compound  case  theory  remark  result
reaction Ir(C2H4)2(Cp)* → Ir(C2H4)2* + (Cp)* on Ir(111) precovered with 5.6 CO per nm²  simulation cell of 1.61 nm² in the surface plane  harmonic transition-state theory on optB88-vdW//rev-vdW-DF2  the same calculation in rev-vdW-DF2 missed its lab check on clean surfaces' barriers; DFT didn't follow the whole path; may be too fast, as any rise to the separated fragments isn't counted  log10 of the forward rate constant in s⁻¹ (200 °C) 2.3; log10 of the forward rate constant in s⁻¹ (300 °C) 3.9; log10 of the forward rate constant in s⁻¹ (400 °C) 5.0
the reaction WHCp2* → WH(Cp)* + (Cp)* on W(110)  -  harmonic transition-state theory on optB88-vdW//rev-vdW-DF2  the same calculation in rev-vdW-DF2 missed its lab check on barriers; an adsorbate's ring lies on the surface, and has nearly left its metal  log10 of the forward rate constant in s⁻¹ (200 °C) 10.7; log10 of the forward rate constant in s⁻¹ (300 °C) 11.0; log10 of the forward rate constant in s⁻¹ (400 °C) 11.3
*Nb(CH₃)₃Cl₂ decomposition to *Nb(CH₃)₂Cl₂ + *CH₃ over the Si-terminated (10-12) facet of NbSi₂ already covered by 9.8 H adatoms per nm²  simulation cell of 1.53 nm² in the surface plane  harmonic transition-state theory on RPBE//rev-vdW-DF2  the layer rearranges into a higher form than its reference, and a lower one may exist; may be too fast, as any rise to the separated fragments isn't counted; the reactant is unbound in this method, so this means little  log10 of the forward rate constant in s⁻¹ (200 °C) 12.1; log10 of the forward rate constant in s⁻¹ (300 °C) 12.3; log10 of the forward rate constant in s⁻¹ (400 °C) 12.5
the reaction Co(CH3CH(CH2)NC(CH3)NCH(CH3)CH3)* → Co* + CH3CH(CH2)NC(CH3)NCH(CH3)CH3* on Co/Si-terminated CoSi(100) precovered with 15.4 Si per nm²  1.56 nm² cell  harmonic transition-state theory on r2SCAN+rVV10//rev-vdW-DF2  the same calculation in rev-vdW-DF2 missed its lab check on clean surfaces' barriers; the surface itself rearranges; the layer rearranges into a higher form than its reference, and a lower one may exist; the layer is metastable; the slab's lower magnetic state isn't used  log10 of the forward rate constant in s⁻¹ (200 °C) 0.4; log10 of the forward rate constant in s⁻¹ (300 °C) 2.6; log10 of the forward rate constant in s⁻¹ (400 °C) 4.1
Langmuir–Hinshelwood step MoCl₅* + Zn* → MoCl₄* + ZnCl* on the (110) surface of Mo precovered with 14.3 Zn per nm²  simulation cell of 1.12 nm² in the surface plane  harmonic transition-state theory on r2SCAN+rVV10//rev-vdW-DF2  the same calculation in rev-vdW-DF2 missed its lab check on clean surfaces' barriers; close to its periodic image, so may depend on the cell's size; the path may rise further; only an estimate, as no saddle converged; may be too fast, as any rise to the separated fragments isn't counted  log10 of the forward rate constant in s⁻¹ (200 °C, per site at unit coverages) 8.5; log10 of the forward rate constant in s⁻¹ (300 °C, per site at unit coverages) 9.1; log10 of the forward rate constant in s⁻¹ (400 °C, per site at unit coverages) 9.5
reaction RhF6* → RhF5* + F* on Si-terminated MnP-type RhSi(011) (axes b < a < c) precovered with 3.8 N(CH3)2 per nm²  simulation cell of 1.58 nm² in the surface plane  harmonic transition-state theory on RPBE//rev-vdW-DF2  the layer rearranges into a higher form than its reference, and a lower one may exist; may be too fast, as any rise to the separated fragments isn't counted  log10 of the forward rate constant in s⁻¹ (200 °C) 11.6; log10 of the forward rate constant in s⁻¹ (300 °C) 11.8; log10 of the forward rate constant in s⁻¹ (400 °C) 12.0
the reaction SiH3Br* → SiH2Br* + H* on Mo/Si-terminated tetragonal MoSi2(110)  -  harmonic transition-state theory on r2SCAN+rVV10//rev-vdW-DF2  the same calculation in rev-vdW-DF2 missed its lab check on barriers; it probably has a faster way to split; the saddle is mainly another motion than the bond's breaking; further bonds break past the saddle  log10 of the forward rate constant in s⁻¹ (200 °C) 7.6; log10 of the forward rate constant in s⁻¹ (300 °C) 8.6; log10 of the forward rate constant in s⁻¹ (400 °C) 9.3; log10 of the backward rate constant in s⁻¹ (300 °C, per site at unit coverages) 8.8; log10 of the reaction probability per collision from the gas (300 °C) 0.0
reaction Ru(dmpd)2* + O* → Ru(CH3C(CH)CHC(CH2)CH3)(dmpd)* + OH* on Ru(0001) precovered with 5.0 O per nm²  1.59 nm² cell, dmpd: 2,4-dimethylpentadienyl  harmonic transition-state theory on r2SCAN+rVV10//rev-vdW-DF2  the same calculation in rev-vdW-DF2 missed its lab check on clean surfaces' barriers; may be too fast, as any rise to the separated fragments isn't counted  log10 of the forward rate constant in s⁻¹ (200 °C, per site at unit coverages) 0.9; log10 of the forward rate constant in s⁻¹ (300 °C, per site at unit coverages) 3.0; log10 of the forward rate constant in s⁻¹ (400 °C, per site at unit coverages) 4.5
breakdown of HCOOH already adsorbed on platinum (111) into HCO* and OH*  -  harmonic transition-state theory on r2SCAN+rVV10//rev-vdW-DF2  the same calculation in rev-vdW-DF2 missed its lab check on barriers  log10 of the forward rate constant in s⁻¹ (200 °C) 4.5; log10 of the forward rate constant in s⁻¹ (300 °C) 5.8; log10 of the forward rate constant in s⁻¹ (400 °C) 6.7; log10 of the backward rate constant in s⁻¹ (300 °C, per site at unit coverages) 10.1; log10 of the reaction probability per collision from the gas (300 °C) -3.6
the reaction Ni(dmap)2* → Ni(CH3N(CH3)CH2C(CH3)O)(dmap)* + H* on Ni/Si-terminated NiSi(111) precovered with 1.3 dmap per nm²  1.54 nm² cell, dmap: 1-dimethylamino-2-propoxide  harmonic transition-state theory on rev-vdW-DF2  this method missed its lab check on clean surfaces' barriers; the barrier may be far too high, as the path may not begin at the reactant's lowest pose; may be too fast, as any rise to the separated fragments isn't counted  log10 of the forward rate constant in s⁻¹ (200 °C) -5.7; log10 of the forward rate constant in s⁻¹ (300 °C) -2.0; log10 of the forward rate constant in s⁻¹ (400 °C) 0.6; log10 of the reaction probability per collision from the gas (300 °C, if the layer doesn't block it) 0.0
surface decomposition of HCHO* to HCO* + H* on the Al termination of Ni₂Al₃(10-11)  -  harmonic transition-state theory on r2SCAN+rVV10//rev-vdW-DF2  the same calculation in rev-vdW-DF2 missed its lab check on barriers; the barrier may be too low, as DFT didn't follow the whole path  log10 of the forward rate constant in s⁻¹ (200 °C) 5.0; log10 of the forward rate constant in s⁻¹ (300 °C) 6.5; log10 of the forward rate constant in s⁻¹ (400 °C) 7.5; log10 of the backward rate constant in s⁻¹ (300 °C, per site at unit coverages) 2.1; log10 of the reaction probability per collision from the gas (300 °C) 0.0
the reaction Rh(CH2CHCH2)(CO)2* → Rh(CO)2* + CH2CHCH2* on Al/Rh-terminated RhAl(110) precovered with 15.8 Rh per nm²  1.01 nm² cell  harmonic transition-state theory on RPBE//rev-vdW-DF2  it may split as it lands; the saddle is mainly another motion than the bond's breaking; may be too fast, as any rise to the separated fragments isn't counted  log10 of the forward rate constant in s⁻¹ (200 °C) -3.6; log10 of the forward rate constant in s⁻¹ (300 °C) -0.8; log10 of the forward rate constant in s⁻¹ (400 °C) 1.2
*Ta(CH₃O)₃(NH) + *H → *Ta(CH₃O)₂(NH) + *CH₃OH step over N-terminated ε-phase TaN(10-11)  -  harmonic transition-state theory on optB88-vdW//rev-vdW-DF2  the same calculation in rev-vdW-DF2 missed its lab check on barriers; a lower path, on which other bonds change too, may exist; only an estimate, as no saddle converged  log10 of the forward rate constant in s⁻¹ (200 °C, per site at unit coverages) -10.2; log10 of the forward rate constant in s⁻¹ (300 °C, per site at unit coverages) -5.8; log10 of the forward rate constant in s⁻¹ (400 °C, per site at unit coverages) -2.7; log10 of the backward rate constant in s⁻¹ (300 °C, per site at unit coverages) 1.7
Rh(CH₂CHCH)_ads → Rh_ads + CH₂CHCH_ads on rhodium (100)  -  harmonic transition-state theory on optB88-vdW//rev-vdW-DF2  the same calculation in rev-vdW-DF2 missed its lab check on barriers  log10 of the forward rate constant in s⁻¹ (200 °C) 10.4; log10 of the forward rate constant in s⁻¹ (300 °C) 10.9; log10 of the forward rate constant in s⁻¹ (400 °C) 11.2; log10 of the backward rate constant in s⁻¹ (300 °C, per site at unit coverages) 10.0
surface reaction HI(a) → H(a) + I(a) over Si-terminated Mo₃Si(110) precovered by I at 6.7 per nm²  simulation cell of 1.35 nm² in the surface plane  harmonic transition-state theory on r2SCAN+rVV10//rev-vdW-DF2  the same calculation in rev-vdW-DF2 missed its lab check on clean surfaces' barriers  log10 of the forward rate constant in s⁻¹ (200 °C) 7.4; log10 of the forward rate constant in s⁻¹ (300 °C) 8.3; log10 of the forward rate constant in s⁻¹ (400 °C) 9.0; log10 of the backward rate constant in s⁻¹ (300 °C, per site at unit coverages) 8.0
the reaction Si3H8* → SiH3SiHSiH3* + H* on Ni-terminated δ-Ni2Si(100) (axes b < a < c) precovered with 5.7 Cl per nm²  1.05 nm² cell  harmonic transition-state theory on r2SCAN+rVV10//rev-vdW-DF2  the same calculation in rev-vdW-DF2 missed its lab check on clean surfaces' barriers; an adsorbed state may be short-lived; it may split as it lands  log10 of the forward rate constant in s⁻¹ (200 °C) 10.4; log10 of the forward rate constant in s⁻¹ (300 °C) 10.7; log10 of the forward rate constant in s⁻¹ (400 °C) 11.0
*CH₂CH(CH₂)NC(CH₃)NC(CH₂)CH₂ → *CH₃CNCH(CH₂)CH₂ + *CH₂C(CH₂)N on the Al-terminated (100) facet of NiAl  -  harmonic transition-state theory on r2SCAN+rVV10//rev-vdW-DF2  the same calculation in rev-vdW-DF2 missed its lab check on barriers  log10 of the forward rate constant in s⁻¹ (200 °C) 2.4; log10 of the forward rate constant in s⁻¹ (300 °C) 4.2; log10 of the forward rate constant in s⁻¹ (400 °C) 5.5; log10 of the backward rate constant in s⁻¹ (300 °C, per site at unit coverages) -3.5
the reaction AlH3I* → AlH3* + I* on Al/Cu-terminated θ-CuAl2(101)  -  harmonic transition-state theory on optB88-vdW//rev-vdW-DF2  the same calculation in rev-vdW-DF2 missed its lab check on barriers  log10 of the forward rate constant in s⁻¹ (200 °C) 10.6; log10 of the forward rate constant in s⁻¹ (300 °C) 10.9; log10 of the forward rate constant in s⁻¹ (400 °C) 11.1; log10 of the backward rate constant in s⁻¹ (300 °C, per site at unit coverages) 8.4
surface reaction RuH₂(PF₃)₂_ads → RuH₂(PF₃)_ads + PF₃_ads at the Al/Ru-terminated (110) surface of RuAl  -  harmonic transition-state theory on rev-vdW-DF2  this method missed its lab check on barriers; a bond is so stretched that an adsorbate may be little more than its pieces; a ligand is bound by another atom than usual  log10 of the forward rate constant in s⁻¹ (200 °C) 12.4; log10 of the forward rate constant in s⁻¹ (300 °C) 12.5; log10 of the forward rate constant in s⁻¹ (400 °C) 12.5
reaction MoCp2* + H* → Mo(Cp)* + CpH* on Mo/N-terminated β-Mo2N(001)  -  harmonic transition-state theory on r2SCAN+rVV10//rev-vdW-DF2  the same calculation in rev-vdW-DF2 missed its lab check on barriers; an adsorbate's ring lies on the surface, and has nearly left its metal; a lower path, on which other bonds change too, may exist; only an estimate, as no saddle converged  log10 of the forward rate constant in s⁻¹ (200 °C, per site at unit coverages) -11.0; log10 of the forward rate constant in s⁻¹ (300 °C, per site at unit coverages) -6.6; log10 of the forward rate constant in s⁻¹ (400 °C, per site at unit coverages) -3.5
reaction Sc(Me-amd)Cp2* → Sc(Me-amd)(Cp)* + (Cp)* on Al/Sc-terminated Al3Sc(111) precovered with 6.9 CH3 per nm²  2.03 nm² cell, Me-amd: N,N'-dimethylacetamidinate  harmonic transition-state theory on RPBE//rev-vdW-DF2  only an estimate, as no saddle converged; may be too fast, as any rise to the separated fragments isn't counted; the reactant is unbound in this method, so this means little  log10 of the forward rate constant in s⁻¹ (200 °C) -21.3; log10 of the forward rate constant in s⁻¹ (300 °C) -15.5; log10 of the forward rate constant in s⁻¹ (400 °C) -11.5
CH₃C(CH₂)CH₂* → CH₃C(CH)CH₂* + H* step on a η2-CuAl(001) slab with Al/Cu termination, Miller indices referred to axes b < c < a  -  harmonic transition-state theory on rev-vdW-DF2  this method missed its lab check on barriers  log10 of the forward rate constant in s⁻¹ (200 °C) 0.9; log10 of the forward rate constant in s⁻¹ (300 °C) 3.0; log10 of the forward rate constant in s⁻¹ (400 °C) 4.6; log10 of the backward rate constant in s⁻¹ (300 °C, per site at unit coverages) 5.5
reaction Si2Cl6* → SiCl2SiCl3* + Cl* on Si-terminated PtSi(011) (axes b < a < c) precovered with 3.8 CH3 per nm²  simulation cell of 1.58 nm² in the surface plane  harmonic transition-state theory on RPBE//rev-vdW-DF2  DFT didn't follow the whole path; may be too fast, as any rise to the separated fragments isn't counted; the reactant is unbound in this method, so this means little  log10 of the forward rate constant in s⁻¹ (200 °C) 1.6; log10 of the forward rate constant in s⁻¹ (300 °C) 3.4; log10 of the forward rate constant in s⁻¹ (400 °C) 4.7
decomposition of adsorbed SiBrCl₂ to adsorbed SiBrCl and adsorbed Cl on silicon-terminated HfSi(210) (indexed with b < c < a)  -  harmonic transition-state theory on r2SCAN+rVV10//rev-vdW-DF2  the same calculation in rev-vdW-DF2 missed its lab check on barriers  log10 of the forward rate constant in s⁻¹ (200 °C) 11.3; log10 of the forward rate constant in s⁻¹ (300 °C) 11.5; log10 of the forward rate constant in s⁻¹ (400 °C) 11.7; log10 of the backward rate constant in s⁻¹ (300 °C, per site at unit coverages) 8.3
cleavage of Si₂H₆* into SiH₃SiH₂* + H* on a CoSi₂(111) slab terminated by Si and pre-covered by 0.7 iPr-dad per nm²  1.49 nm² cell, iPr-dad: 1,4-diisopropyl-1,4-diazabutadiene  harmonic transition-state theory on optB88-vdW//rev-vdW-DF2  the same calculation in rev-vdW-DF2 missed its lab check on clean surfaces' barriers  log10 of the forward rate constant in s⁻¹ (200 °C) 6.4; log10 of the forward rate constant in s⁻¹ (300 °C) 7.4; log10 of the forward rate constant in s⁻¹ (400 °C) 8.1; log10 of the backward rate constant in s⁻¹ (300 °C, per site at unit coverages) 0.7; log10 of the reaction probability per collision from the gas (300 °C, if the layer doesn't block it) -3.0
reaction Si2Cl6* → 2 SiCl3* on Si-terminated IrSi(011) (axes b < a < c) precovered with 7.6 Si per nm²  simulation cell of 1.57 nm² in the surface plane  harmonic transition-state theory on rev-vdW-DF2  this method missed its lab check on clean surfaces' barriers; only an estimate, as no saddle converged; may be too fast, as any rise to the separated fragments isn't counted  log10 of the forward rate constant in s⁻¹ (200 °C) 2.8; log10 of the forward rate constant in s⁻¹ (300 °C) 4.6; log10 of the forward rate constant in s⁻¹ (400 °C) 5.9; log10 of the reaction probability per collision from the gas (300 °C) -7.7
the reaction Al(MeCp)I2* → AlI2* + (MeCp)* on Al-terminated D023-ZrAl3(110)  -  harmonic transition-state theory on RPBE//rev-vdW-DF2  -  log10 of the forward rate constant in s⁻¹ (200 °C) 10.8; log10 of the forward rate constant in s⁻¹ (300 °C) 11.1; log10 of the forward rate constant in s⁻¹ (400 °C) 11.3; log10 of the backward rate constant in s⁻¹ (300 °C, per site at unit coverages) 6.8; log10 of the reaction probability per collision from the gas (300 °C) 0.0
MoBr₄* + H* → MoBr₃* + HBr* on Si-terminated Mo₅Si₃(110)  -  harmonic transition-state theory on r2SCAN+rVV10//rev-vdW-DF2  the same calculation in rev-vdW-DF2 missed its lab check on barriers; the path's real top is probably higher; only an estimate, as no saddle converged  log10 of the forward rate constant in s⁻¹ (200 °C, per site at unit coverages) -13.8; log10 of the forward rate constant in s⁻¹ (300 °C, per site at unit coverages) -8.7; log10 of the forward rate constant in s⁻¹ (400 °C, per site at unit coverages) -5.1; log10 of the backward rate constant in s⁻¹ (300 °C, per site at unit coverages) -11.0
the reaction SiCl4* → SiCl3* + Cl* on Si-terminated TaSi2(10-12) precovered with 6.5 I per nm²  1.53 nm² cell  harmonic transition-state theory on rev-vdW-DF2  this method missed its lab check on clean surfaces' barriers; the surface itself rearranges; an adsorbed state may be short-lived; the barrier may be too high, as the path starts above the reactants' lowest state; the layer rearranges into a higher form than its reference, and a lower one may exist; the search may have missed a lower arrangement of the layer; DFT didn't follow the whole path; may be too fast, as any rise to the separated fragments isn't counted  log10 of the forward rate constant in s⁻¹ (200 °C) -19.4; log10 of the forward rate constant in s⁻¹ (300 °C) -13.9; log10 of the forward rate constant in s⁻¹ (400 °C) -10.1
reaction Hf(NH2)CpCl* → Hf(NH2)Cl* + (Cp)* on Hf/N-terminated HfN(100)  -  harmonic transition-state theory on rev-vdW-DF2  this method missed its lab check on barriers; a much lower path may exist  log10 of the forward rate constant in s⁻¹ (200 °C) -1.2; log10 of the forward rate constant in s⁻¹ (300 °C) 1.3; log10 of the forward rate constant in s⁻¹ (400 °C) 3.0; log10 of the backward rate constant in s⁻¹ (300 °C, per site at unit coverages) 3.8
the reaction Al(CH3)2Cl* → Al(CH3)2* + Cl* on Al-terminated Al3Ta(110) precovered with 5.7 I per nm²  1.4 nm² cell  harmonic transition-state theory on r2SCAN+rVV10//rev-vdW-DF2  the same calculation in rev-vdW-DF2 missed its lab check on clean surfaces' barriers; the layer rearranges into a higher form than its reference, and a lower one may exist; may be too fast, as any rise to the separated fragments isn't counted  log10 of the forward rate constant in s⁻¹ (200 °C) 4.7; log10 of the forward rate constant in s⁻¹ (300 °C) 6.0; log10 of the forward rate constant in s⁻¹ (400 °C) 6.9